Computed values

formula & space group & case & measured & theory & remark & result \\
\hline
CeO2 & P42/mnm & - & CeO2 (fluorite, Fm-3m): electronic permittivity = 5.31 & GGA-PBEsol & - & frequency of the lowest Γ-point optical mode (negative values denote imaginary frequencies) 60.01 cm-1; direction-averaged optical dielectric constant 6.295 \\
InGaAlSb3 & P63mc & - & - & GGA-PBEsol & - & frequency of the lowest Γ-point optical mode (negative values denote imaginary frequencies) 23.84 cm-1 \\
tetragonal InPdY$_{2}$Ge$_{4}$ & P4/mmm, tetragonal & - & - & PET-OMAD-S (machine-learned potential) & - & frequency of the lowest Γ-point optical mode (negative values denote imaginary frequencies) 28.79 cm-1 \\
rhombohedral GeTiO$_{3}$ & R$\bar{3}$, rhombohedral & - & - & rev-vdW-DF2 & - & frequency of the lowest Γ-point optical mode (negative values denote imaginary frequencies) 105.4 cm-1 \\
trigonal AlTi$_{3}$HfN$_{3}$ & P$\bar{3}$m1, trigonal & - & - & PET-OMat-S (machine-learned potential) & - & frequency of the lowest Γ-point optical mode (negative values denote imaginary frequencies) 56.01 cm-1 \\
tetragonal Au$_{5}$FBr$_{4}$ & I4/mmm, tetragonal & - & - & SevenNet-0 (machine-learned potential) & doubtful: it relaxed to a cell whose proportions differ from the given one's by over 8% & frequency of the lowest Γ-point optical mode (negative values denote imaginary frequencies) -47.28 cm-1 \\
InGaSSe & - & sheet, +3% biaxial strain in its plane & - & PBE+D3(BJ) & - & frequency of the lowest Γ-point optical mode (negative values denote imaginary frequencies) 49.24 cm-1 \\
trigonal AlGa$_{2}$As$_{3}$ & P3m1, trigonal & (10$\bar{1}$0) in-plane biaxial strain of -2.4%, no out-of-plane cell relaxation & - & GGA-PBE & - & frequency of the lowest Γ-point optical mode (negative values denote imaginary frequencies) 51.51 cm-1 \\
tetragonal TcWO$_{6}$ & P4/mmm, tetragonal & - & - & PET-OMat-S (machine-learned potential) & - & frequency of the lowest Γ-point optical mode (negative values denote imaginary frequencies) -97.03 cm-1 \\
orthorhombic Ta$_{2}$TiZrSi$_{4}$ & Pmm2, orthorhombic & - & - & PET-OMat-S (machine-learned potential) & - & frequency of the lowest Γ-point optical mode (negative values denote imaginary frequencies) -54.78 cm-1 \\
orthorhombic Ni$_{2}$Pd & Immm, orthorhombic & - & - & MEAM (force field) & - & frequency of the lowest Γ-point optical mode (negative values denote imaginary frequencies) 158.1 cm-1 \\
Pb3NSb & Pm-3m & - & - & GGA-PBEsol & - & frequency of the lowest Γ-point optical mode (negative values denote imaginary frequencies) -204.3 cm-1 \\